First-principles data

r2SCAN+rVV10 run on unpassivated, adsorbate-free Ge(001) surface, 2×1, reaction H2S(g) → SH* + H* (dissociative adsorption) at neighbouring atoms of two dimers in one row (bare Ge and bare Ge), 2.56 nm² simulation cell finished: d(S–Ge) at the TS (bond formed) = 2.40 angstrom, d(H–Ge) at the TS (bond formed) = 1.85 angstrom, d(S–H) at the TS (bond cleaved) = 1.70 angstrom, lower bound on the imaginary frequency of the transition state = 762 cm^-1